| formula | space group | system | functional | remark | surface energy [J/m2] |
|---|---|---|---|---|---|
| ordered Sr$_{1.5}$Ca$_{1.5}$ScIrO$_6$ | R32, rhombohedral | (10$\bar{1}$0) face | r2SCAN | - | 1.42 |
| Se4 Si1 Zn2 | I$\bar{4}$, tetragonal | (001) face | r2SCAN+rVV10 | - | 0.63 |
| Lu1 P1 Pt1 | P$\bar{6}$m2, hexagonal | (0001) face | r2SCAN | - | 1.69 |
| Ba4Sr5B6N12 | P-43m | (110) surface | r2SCAN | - | 1.88 |
| Ta4PtZn2 | P6222 | (11-22) surface | r2SCAN | - | 2.49 |
| La2 O4 Sr1 | Fd$\bar{3}$m, cubic | (100) face | r2SCAN | - | 0.83 |
| ordered TiGe$_{0.5}$Si$_{0.5}$ | Pmn2$_1$, orthorhombic | (121) face | r2SCAN | - | 1.62 |
| Sc3Ti4WRu4Os4 | Fm-3m | (311) surface | r2SCAN | - | 3.02 |
| Cd1 O4 Sb2 | P4$_2$/mbc, tetragonal | (110) face | r2SCAN | - | 0.29 |
| Ge2 S6 Th7 | Fm$\bar{3}$m, cubic | (100) face | r2SCAN | - | 0.81 |
| In1 Pd1 Sn1 | P4$_2$/mmc, tetragonal | (101) face | r2SCAN | - | 0.74 |
| FeB-type hafnium monosilicide | - | (211) face | r2SCAN | - | 1.86 |
| CaLu5Sc5SiO18 | Cm | (100) surface | r2SCAN | - | 1.12 |
| zinc metaborate | I$\bar{4}$, tetragonal | (110) face | r2SCAN | - | 1.37 |
| Ag1 Cl4 Nd1 | P4/nbm, tetragonal | (101) face | r2SCAN+rVV10 | perhaps lowered by a distortion | 0.37 |
| Mg2 O6 Pb1 Sn1 | R3, rhombohedral | (01$\bar{1}$2) face | r2SCAN | - | 1.35 |
| C6 Hf5 Ti1 | P4/mmm, tetragonal | (110) face | r2SCAN | - | 1.80 |
| Cs2 Si4 Zn1 | Fddd, orthorhombic | (012) face | r2SCAN | perhaps lowered by a distortion | 0.18 |
| Mn2 Ni3 Si1 | P6$_3$/mmc, hexagonal | (11$\bar{2}$1) face | r2SCAN | - | 2.31 |
| CsTaSb2 | I-42d | (101) surface | r2SCAN+rVV10 | perhaps lowered by a distortion | 0.42 |
| In2 Mg2 N3 | P$\bar{3}$m1, trigonal | (0001) face | r2SCAN | - | 0.77 |
| Ag2 Cd1 S6 Se2 Sn3 | R$\bar{3}$m, rhombohedral | (11$\bar{2}$3) face | r2SCAN+rVV10 | - | 0.58 |
| Mg9 Sn1 Te20 Zn10 | I$\bar{4}$, tetragonal | (310) face | r2SCAN | - | 0.31 |
| Al1 N2 Zr3 | P6$_3$/mmc, hexagonal | (20$\bar{2}$1) face | r2SCAN | - | 1.78 |
| Al5Si18C20PN4 | Pm | (100) surface | r2SCAN | may be polar | 3.02 |
| Al2 Mo3 N6 | P6$_3$22, hexagonal | (10$\bar{1}$3) face | r2SCAN | may be polar | 2.79 |
| Rh2 Si2 Sm1 | I4/mmm, tetragonal | (001) face | r2SCAN | - | 1.60 |
| Cu1 O4 Sr2 | P$\bar{1}$, triclinic | ($\bar{1}$11) face | r2SCAN+U+rVV10 | - | 0.85 |
| Cu2SiSe3 | Imm2 | (010) surface | r2SCAN | - | 0.28 |
| ordered Zr$_{0.5}$Ti$_{0.5}$N | R$\bar{3}$m, rhombohedral | (10$\bar{1}$4) face | r2SCAN | - | 1.65 |
| Ti9N7 | C2/m | (40-3) surface | r2SCAN | - | 1.79 |
| Sc3RuBr4 | P21/m | (001) surface | r2SCAN+rVV10 | - | 0.13 |